Relaxed structures from a DFT study of P substituting for Ni at the coincidence interface of Si-terminated NiSi2(111) with Ti-terminated TiN(111)

They can include metastable forms and reference structures, such as a clean host or a free molecule. Learned potentials proposed many of the starting structures, and made any amorphous part.

A periodic cell (N36Ni34PSi70Ti48), relaxed in r2SCAN with the first 45 atoms held:
189
Lattice="9.52 3.2978 0 -7.616 6.5957 0 0 0 25.4853" pbc="T T T"
N 3.16 1.16 19.832
N 0.298 1.735 19.925
N 5.089 3.35 19.925
N -3.524 4.99 19.925
N -2.553 2.259 19.969
N 7.909 2.808 19.999
N 2.236 3.923 19.963
N -0.642 4.45 19.999
N -6.387 5.575 19.963
N 4.115 6.116 19.999
N 1.256 6.656 20.042
N -1.602 7.174 19.963
Ti 4.713 1.685 20.968
Ti 1.928 2.243 20.968
Ti -4.779 6.147 20.968
Ti -0.06 0.109 21.111
Ti 3.859 4.474 21.111
Ti -1.936 5.493 21.111
Ti -0.968 2.774 21.222
Ti -3.791 3.374 21.222
Ti 6.621 3.927 21.222
Ti 0.981 4.978 21.207
Ti 2.846 7.258 21.207
Ti -0.061 7.733 21.207
Si 1.123 2.339 23.24
Si 5.199 2.334 23.24
Si -4.46 5.403 23.24
Si 2.999 5.609 23.225
Si -0.523 5.67 23.225
Si 1.291 8.69 23.225
Si -2.553 2.259 23.274
Ni 3.16 1.16 23.7
Ni -0.689 1.115 23.899
Ni -2.493 4.446 23.899
Ni 5.044 4.515 23.899
Ni 1.221 4.475 24.158
Ni 3.162 7.718 24.158
Ni -0.617 7.777 24.158
Si -0.659 3.339 24.746
Si 3.171 3.349 24.654
Si 6.956 3.378 24.746
Si -6.358 6.672 24.654
Si -2.567 6.651 24.654
Si 5.086 6.657 24.746
Si 1.256 6.656 24.872
Si 3.142 1.195 0.643
Si -0.674 1.184 0.749
Si -2.566 4.491 0.749
Si 5.043 4.498 0.75
Si 1.234 4.5 0.901
Si -0.667 7.786 0.9
Si 3.126 7.793 0.896
Ni 3.177 3.38 1.548
Ni -6.379 6.741 1.544
Ni -0.697 3.371 1.585
Ni 6.938 3.425 1.594
Ni -2.617 6.676 1.551
Ni 5.063 6.693 1.579
Ni 1.231 6.695 1.694
Si 1.248 2.323 2.332
Si 5.044 2.284 2.345
Si -4.507 5.604 2.343
Si -2.589 2.308 2.372
Si -0.696 5.59 2.351
Si 3.154 5.592 2.363
Si 1.237 8.918 2.355
Si -0.706 3.425 3.902
Si 3.151 3.429 3.888
Si 6.919 3.442 3.916
Si -2.627 6.716 3.89
Si 5.012 6.736 3.899
Si -6.404 6.768 3.881
Si 1.208 6.732 3.962
Ni 5.041 2.307 4.681
Ni -2.626 2.352 4.69
Ni 1.233 2.388 4.656
Ni -4.552 5.635 4.675
Ni -0.713 5.627 4.665
Ni 3.117 5.641 4.693
Ni 1.221 8.942 4.675
Si -0.683 1.266 5.363
Si 4.999 4.518 5.442
Si -2.629 4.566 5.422
Si 3.107 1.248 5.456
Si 1.205 4.569 5.486
Si -0.68 7.825 5.473
Si 3.094 7.839 5.514
Si 4.978 2.342 7.03
Si -2.66 2.391 6.985
Si 1.213 2.399 6.997
Si -4.553 5.691 7.023
Si -0.713 5.686 7.004
Si 3.074 5.679 7.042
Si 1.211 8.979 7.01
Ni -0.735 1.31 7.602
Ni 3.064 1.275 7.75
Ni -2.627 4.628 7.699
Ni 4.943 4.557 7.731
Ni 1.194 4.614 7.825
Ni -0.693 7.851 7.796
Ni 3.061 7.888 7.897
Si -0.726 3.462 8.416
Si 6.9 3.507 8.409
Si 5.028 6.776 8.485
Si -6.458 6.848 8.603
Si 3.068 3.399 8.691
Si -2.689 6.838 8.688
Si 1.177 6.783 8.701
Si -0.613 1.271 9.955
Si 4.987 4.537 10.044
Si -2.552 4.599 9.951
Si -0.694 7.864 10.142
Si 1.23 4.625 10.181
Si 3.15 7.78 10.236
Ni -0.736 3.469 10.648
Ni 6.979 3.551 10.626
Ni 5.132 6.695 10.718
Ni -2.511 6.823 11.043
Ni 3.06 3.501 11.051
Ni 1.211 6.813 11.108
Si -2.541 2.34 11.632
Si 3.101 1.186 11.738
Si 0.939 2.547 11.698
Si 5.204 2.666 11.673
Si -0.673 5.565 11.675
Si 3.239 5.717 11.681
Si 0.885 9.039 11.773
P -6.176 6.097 11.86
Si -3.73 5.143 11.955
Ti -0.916 2.845 13.703
Ti 6.717 3.837 13.658
Ti 0.972 5.012 13.735
Ti 0.032 0.057 13.838
Ti -3.837 3.332 13.754
Ti 3.808 4.411 13.809
Ti 2.809 7.197 13.783
Ti 0.005 7.679 13.792
Ti 4.741 1.643 13.861
Ti 1.933 2.268 13.891
Ti -1.945 5.555 13.867
Ti -4.811 6.117 13.908
N -1.276 1.178 14.917
N 6.364 2.233 14.949
N -2.239 3.882 14.937
N 5.405 4.963 14.908
N 3.524 2.789 15.009
N 0.625 3.377 14.989
N -5.11 4.426 14.972
N 2.542 5.548 14.965
N -0.299 6.067 14.989
N -3.19 6.628 15.047
N 1.561 8.293 14.98
N 1.567 0.631 15.054
Ti -2.551 2.244 16.146
Ti 3.174 1.162 16.23
Ti 0.283 1.718 16.199
Ti 7.919 2.803 16.17
Ti 5.097 3.356 16.176
Ti 2.226 3.912 16.192
Ti -0.644 4.445 16.187
Ti -3.509 4.973 16.207
Ti -6.371 5.536 16.222
Ti 4.122 6.097 16.179
Ti 1.27 6.641 16.211
Ti -1.578 7.187 16.207
N -0.036 0.051 17.463
N 4.775 1.71 17.453
N 1.88 2.27 17.454
N -0.976 2.802 17.461
N -3.814 3.337 17.463
N 6.661 3.908 17.459
N 3.811 4.471 17.457
N 0.947 5.008 17.473
N -1.898 5.532 17.465
N -4.775 6.082 17.462
N 2.839 7.192 17.476
N -0.001 7.743 17.471
Ti 1.557 0.603 18.689
Ti -1.284 1.153 18.743
Ti 6.364 2.257 18.735
Ti 3.484 2.826 18.691
Ti 0.61 3.38 18.736
Ti -2.229 3.901 18.747
Ti -5.104 4.427 18.74
Ti 5.382 5.008 18.741
Ti -3.171 6.639 18.691
Ti 2.522 5.563 18.772
Ti -0.318 6.104 18.776
Ti 1.567 8.294 18.773

A periodic cell (N36Ni34PSi70Ti48), relaxed in r2SCAN with the first 45 atoms held:
189
Lattice="9.52 3.2978 0 -7.616 6.5957 0 0 0 25.4853" pbc="T T T"
N 3.16 1.16 19.832
N 0.298 1.735 19.925
N 5.089 3.35 19.925
N -3.524 4.99 19.925
N -2.553 2.259 19.969
N 7.909 2.808 19.999
N 2.236 3.923 19.963
N -0.642 4.45 19.999
N -6.387 5.575 19.963
N 4.115 6.116 19.999
N 1.256 6.656 20.042
N -1.602 7.174 19.963
Ti 4.713 1.685 20.968
Ti 1.928 2.243 20.968
Ti -4.779 6.147 20.968
Ti -0.06 0.109 21.111
Ti 3.859 4.474 21.111
Ti -1.936 5.493 21.111
Ti -0.968 2.774 21.222
Ti -3.791 3.374 21.222
Ti 6.621 3.927 21.222
Ti 0.981 4.978 21.207
Ti 2.846 7.258 21.207
Ti -0.061 7.733 21.207
Si 1.123 2.339 23.24
Si 5.199 2.334 23.24
Si -4.46 5.403 23.24
Si 2.999 5.609 23.225
Si -0.523 5.67 23.225
Si 1.291 8.69 23.225
Si -2.553 2.259 23.274
Ni 3.16 1.16 23.7
Ni -0.689 1.115 23.899
Ni -2.493 4.446 23.899
Ni 5.044 4.515 23.899
Ni 1.221 4.475 24.158
Ni 3.162 7.718 24.158
Ni -0.617 7.777 24.158
Si -0.659 3.339 24.746
Si 3.171 3.349 24.654
Si 6.956 3.378 24.746
Si -6.358 6.672 24.654
Si -2.567 6.651 24.654
Si 5.086 6.657 24.746
Si 1.256 6.656 24.872
Si 3.158 1.16 0.629
Si -0.654 1.152 0.742
Si -2.545 4.459 0.742
Si 5.057 4.466 0.742
Si 1.25 4.464 0.894
Si 3.154 7.75 0.894
Si -0.643 7.757 0.894
Ni 3.189 3.331 1.523
Ni -2.592 6.644 1.524
Ni -6.353 6.697 1.523
Ni -0.677 3.33 1.581
Ni 6.955 3.397 1.582
Ni 5.1 6.648 1.581
Ni 1.254 6.657 1.688
Si 5.065 2.244 2.314
Si 1.266 2.268 2.315
Si -0.677 5.546 2.328
Si 3.182 5.538 2.327
Si -4.471 5.562 2.314
Si 1.26 8.885 2.328
Si -2.553 2.26 2.393
Si -0.662 3.343 3.897
Si 3.178 3.343 3.854
Si 6.959 3.376 3.898
Si -2.576 6.647 3.854
Si -6.358 6.682 3.854
Si 1.253 6.656 3.949
Si 5.081 6.653 3.897
Ni 5.075 2.238 4.628
Ni 1.266 2.282 4.628
Ni -0.672 5.547 4.63
Ni 3.177 5.543 4.628
Ni -4.482 5.556 4.627
Ni 1.257 8.88 4.629
Ni -2.555 2.26 4.731
Si -0.617 1.163 5.423
Si 3.158 1.159 5.425
Si 5.047 4.428 5.423
Si -2.572 4.486 5.424
Si 1.255 4.472 5.412
Si -0.638 7.748 5.411
Si 3.146 7.75 5.411
Si 5.044 2.232 6.971
Si -2.556 2.259 7.025
Si 1.286 2.259 6.97
Si 3.153 5.541 6.966
Si -4.474 5.586 6.97
Si -0.663 5.568 6.966
Si 1.27 8.86 6.966
Ni -0.601 1.147 7.711
Ni 3.158 1.16 7.715
Ni 5.024 4.421 7.711
Ni -2.568 4.508 7.712
Ni 1.263 4.481 7.697
Ni -0.636 7.736 7.696
Ni 3.134 7.753 7.695
Si 6.961 3.349 8.408
Si -0.64 3.361 8.41
Si 5.055 6.665 8.409
Si 3.117 3.274 8.671
Si -6.27 6.664 8.669
Si -2.608 6.734 8.67
Si 1.254 6.656 8.72
Si -0.605 1.134 10.011
Si 5.014 4.431 10.013
Si -2.556 4.511 10.013
Si 1.258 4.462 10.017
Si -0.648 7.749 10.017
Si 3.148 7.757 10.016
Ni -0.686 3.36 10.649
Ni 6.982 3.389 10.646
Ni 5.077 6.627 10.648
Ni 3.037 3.474 11.068
Ni -6.404 6.496 11.064
Ni -2.396 6.703 11.065
Si -2.555 2.261 11.592
Si 0.877 2.155 11.704
Si 5.16 2.635 11.703
Si -4.185 5.285 11.703
Si -0.646 5.359 11.698
Si 3.332 5.662 11.702
Si 1.074 8.958 11.702
Si 3.157 1.16 11.767
P 1.255 6.662 12
Ti -0.936 2.861 13.679
Ti 6.68 3.857 13.678
Ti 5.637 6.657 13.678
Ti 0.029 0.094 13.839
Ti 3.8 4.405 13.839
Ti -1.966 5.579 13.837
Ti 4.741 1.665 13.899
Ti 1.933 2.28 13.898
Ti 0.92 5.036 13.867
Ti -4.811 6.136 13.899
Ti 2.829 7.177 13.869
Ti 0.02 7.76 13.87
N -1.279 1.183 14.905
N -2.257 3.901 14.904
N 5.398 4.993 14.905
N 1.566 0.645 15.039
N 6.344 2.267 14.99
N 3.51 2.798 15.039
N 0.609 3.365 14.989
N -5.09 4.445 14.99
N 2.534 5.556 15.013
N -0.337 6.099 15.013
N -3.213 6.634 15.039
N 1.57 8.315 15.014
Ti -2.553 2.26 16.125
Ti 3.16 1.161 16.232
Ti 0.283 1.73 16.192
Ti 7.915 2.822 16.198
Ti 5.09 3.367 16.192
Ti 2.214 3.919 16.222
Ti -0.657 4.449 16.197
Ti -3.511 4.981 16.191
Ti -6.373 5.558 16.223
Ti 4.124 6.104 16.198
Ti -1.595 7.195 16.222
Ti 1.255 6.657 16.261
N -0.037 0.061 17.471
N 4.766 1.718 17.465
N 1.873 2.273 17.464
N -0.984 2.807 17.464
N -3.812 3.345 17.464
N 6.657 3.924 17.465
N 3.805 4.479 17.471
N 0.937 5.011 17.487
N -1.905 5.537 17.47
N -4.776 6.085 17.465
N 2.84 7.204 17.487
N -0.01 7.755 17.487
Ti 1.555 0.606 18.694
Ti -1.286 1.159 18.744
Ti 6.362 2.262 18.742
Ti 3.482 2.827 18.695
Ti 0.605 3.382 18.741
Ti -2.233 3.905 18.744
Ti -5.103 4.431 18.741
Ti 5.382 5.011 18.744
Ti -3.173 6.643 18.694
Ti 2.521 5.566 18.783
Ti -0.321 6.106 18.783
Ti 1.567 8.298 18.783

A periodic cell (N36Ni34PSi70Ti48), relaxed in r2SCAN with the first 45 atoms held:
189
Lattice="9.52 3.2978 0 -7.616 6.5957 0 0 0 25.4853" pbc="T T T"
N 3.16 1.16 19.832
N 0.298 1.735 19.925
N 5.089 3.35 19.925
N -3.524 4.99 19.925
N -2.553 2.259 19.969
N 7.909 2.808 19.999
N 2.236 3.923 19.963
N -0.642 4.45 19.999
N -6.387 5.575 19.963
N 4.115 6.116 19.999
N 1.256 6.656 20.042
N -1.602 7.174 19.963
Ti 4.713 1.685 20.968
Ti 1.928 2.243 20.968
Ti -4.779 6.147 20.968
Ti -0.06 0.109 21.111
Ti 3.859 4.474 21.111
Ti -1.936 5.493 21.111
Ti -0.968 2.774 21.222
Ti -3.791 3.374 21.222
Ti 6.621 3.927 21.222
Ti 0.981 4.978 21.207
Ti 2.846 7.258 21.207
Ti -0.061 7.733 21.207
Si 1.123 2.339 23.24
Si 5.199 2.334 23.24
Si -4.46 5.403 23.24
Si 2.999 5.609 23.225
Si -0.523 5.67 23.225
Si 1.291 8.69 23.225
Si -2.553 2.259 23.274
Ni 3.16 1.16 23.7
Ni -0.689 1.115 23.899
Ni -2.493 4.446 23.899
Ni 5.044 4.515 23.899
Ni 1.221 4.475 24.158
Ni 3.162 7.718 24.158
Ni -0.617 7.777 24.158
Si -0.659 3.339 24.746
Si 3.171 3.349 24.654
Si 6.956 3.378 24.746
Si -6.358 6.672 24.654
Si -2.567 6.651 24.654
Si 5.086 6.657 24.746
Si 1.256 6.656 24.872
Si 3.145 1.158 0.645
Si -0.668 1.152 0.754
Si -2.56 4.454 0.751
Si 5.045 4.461 0.752
Si 1.236 4.459 0.905
Si -0.659 7.748 0.903
Si 3.137 7.749 0.905
Ni 3.176 3.33 1.549
Ni -2.61 6.633 1.547
Ni -6.375 6.695 1.549
Ni -0.697 3.332 1.602
Ni 6.943 3.388 1.593
Ni 5.079 6.643 1.595
Ni 1.237 6.649 1.703
Si 5.052 2.236 2.344
Si 1.246 2.271 2.346
Si -4.497 5.554 2.346
Si -2.577 2.251 2.413
Si -0.694 5.545 2.368
Si 3.161 5.535 2.363
Si 1.238 8.873 2.361
Si -0.7 3.342 3.931
Si 3.151 3.334 3.89
Si 6.931 3.358 3.919
Si -2.613 6.629 3.888
Si 5.043 6.639 3.922
Si -6.396 6.677 3.89
Si 1.222 6.641 3.973
Ni 5.05 2.216 4.667
Ni 1.229 2.285 4.677
Ni -4.532 5.541 4.676
Ni 3.14 5.534 4.686
Ni -0.703 5.551 4.696
Ni 1.224 8.851 4.676
Ni 6.922 5.536 4.763
Si -0.658 1.144 5.457
Si 3.122 1.15 5.454
Si 5.008 4.403 5.48
Si -2.613 4.465 5.454
Si 1.217 4.467 5.484
Si -0.673 7.746 5.5
Si 3.107 7.731 5.485
Si 4.998 2.204 7.017
Si 1.227 2.257 7.016
Si 3.099 5.518 7.027
Si -4.522 5.554 7.016
Si -0.715 5.574 7.04
Si 1.239 8.827 7.02
Si 6.907 5.539 7.065
Ni -0.65 1.108 7.749
Ni 3.107 1.144 7.74
Ni -2.617 4.488 7.748
Ni 4.949 4.384 7.792
Ni 1.198 4.476 7.813
Ni -0.675 7.748 7.844
Ni 3.093 7.722 7.817
Si -0.713 3.333 8.455
Si 6.894 3.372 8.463
Si 5.025 6.627 8.477
Si 2.995 3.227 8.737
Si -6.253 6.609 8.693
Si 1.215 6.64 8.66
Si -2.669 6.702 8.694
Si -0.379 1.132 10.014
Si -2.59 4.494 10.047
Si 4.732 4.37 10.088
Si 1.15 4.461 10.17
Si -0.676 7.696 10.164
Si 3.136 7.696 10.168
Ni -0.761 3.296 10.69
Ni 5.058 6.519 10.716
P 7.175 3.521 10.78
Ni 1.175 6.65 11.048
Ni -6.3 6.496 11.099
Ni -2.491 6.703 11.077
Ni 2.878 3.383 11.204
Si 5.136 2.539 11.582
Si 0.87 2.19 11.748
Si -2.588 2.388 11.719
Si -4.267 5.221 11.709
Si -0.685 5.378 11.69
Si 3.128 5.614 11.683
Si 3.129 1.129 11.803
Si 1.297 8.787 11.76
Ti -0.94 2.854 13.691
Ti -3.87 3.363 13.733
Ti 6.689 3.858 13.678
Ti 0.99 5.039 13.731
Ti 0.017 0.088 13.83
Ti 3.814 4.431 13.811
Ti -1.948 5.572 13.836
Ti 2.814 7.214 13.76
Ti 0.025 7.713 13.777
Ti 4.753 1.677 13.862
Ti 1.942 2.282 13.906
Ti -4.8 6.138 13.901
N -1.282 1.184 14.915
N -2.249 3.905 14.919
N 5.41 4.992 14.915
N 1.564 0.645 15.027
N 6.371 2.247 14.953
N 3.526 2.812 15.013
N 0.624 3.392 14.957
N -5.114 4.45 14.976
N 2.547 5.57 14.973
N -0.314 6.083 14.961
N -3.203 6.644 15.018
N 1.563 8.307 14.987
Ti -2.546 2.261 16.139
Ti 3.169 1.166 16.22
Ti 0.289 1.727 16.19
Ti 7.917 2.815 16.174
Ti 5.093 3.368 16.179
Ti 2.219 3.925 16.198
Ti -0.64 4.455 16.171
Ti -3.504 4.992 16.195
Ti -6.371 5.557 16.205
Ti 4.121 6.114 16.178
Ti 1.257 6.654 16.205
Ti -1.583 7.196 16.195
N -0.037 0.061 17.459
N 4.774 1.717 17.451
N 1.879 2.279 17.452
N -0.976 2.813 17.458
N -3.813 3.348 17.459
N 6.662 3.918 17.458
N 3.809 4.48 17.455
N 0.944 5.016 17.468
N -1.899 5.539 17.458
N -4.778 6.09 17.455
N 2.837 7.203 17.47
N -0.003 7.75 17.467
Ti 1.557 0.608 18.689
Ti -1.284 1.159 18.741
Ti 6.365 2.259 18.734
Ti 3.484 2.827 18.688
Ti 0.607 3.385 18.734
Ti -2.231 3.906 18.742
Ti -5.103 4.431 18.737
Ti 5.383 5.011 18.741
Ti -3.171 6.645 18.688
Ti 2.522 5.566 18.77
Ti -0.319 6.106 18.771
Ti 1.569 8.297 18.771
